First-principles data

## ZnBe<sub>2</sub>Te<sub>3</sub> (Cc, #9)
HSE06 hybrid DFT results
computed minimum vertical gap between the valence and conduction bands: 3.11 eV

## Ni<sub>3</sub>BeSi<sub>2</sub> (Pnma, #62)
r2SCAN meta-GGA results
K<sub>0</sub>: 179 GPa

## MgSb<sub>2</sub>Te<sub>4</sub> (Fd-3m, #227)
r2SCAN+rVV10 results
shear modulus: 11 GPa
Young modulus: 31 GPa

## α-AgVO<sub>3</sub> (C2/c, #15)
HSE06 hybrid DFT results
computed minimum vertical gap between the valence and conduction bands: 3.18 eV

## Ir<sub>2</sub>Te<sub>3</sub>S (P6<sub>3</sub>/mmc, #194), NSP calculation
r2SCAN+rVV10 results
formation energy per atom: -0.3 eV per atom

## ZrGe<sub>7</sub>O<sub>16</sub> (C2, #5), (112) surface plane
DFT (PBEsol) results
surface formation energy: 0.8 J m-2

## CaLu3CuAu3Si4 (P63/mmc), (11-22) surface
r2SCAN meta-GGA results
surface formation energy: 1.3 J m-2

## CaMgGe (Pnma, #62), (101) surface plane
r2SCAN meta-GGA results
remark: on (101), N next to Ca, H to Ca and Ge
r²SCAN barrier height ΔE‡ for dissociating adsorbed NH<sub>3</sub>: 0.73 eV
E<sub>TS</sub>(NH<sub>3</sub> dissociation, r²SCAN): -0.17 eV

## Mn<sub>3</sub>Co<sub>8</sub>Si<sub>5</sub> (Pm-3m, #221)
r2SCAN meta-GGA results
formation energy per atom: -0.5 eV per atom

## CsRuIr<sub>2</sub>O<sub>6</sub> (Cmcm, #63)
r2SCAN meta-GGA results
remark: the magnetic order is undecided
net magnetization: 0.2 μB/atom

## NaZnGa<sub>3</sub>GeTe<sub>4</sub> (P2<sub>1</sub>3, #198)
r2SCAN+rVV10 results
mean atomic volume: 28 A^3/atom

## Ir<sub>4</sub>Si<sub>3</sub>As<sub>2</sub>Te<sub>3</sub> (C2, #5), (101) surface plane
r2SCAN+rVV10 results
work function Φ: 4.8 eV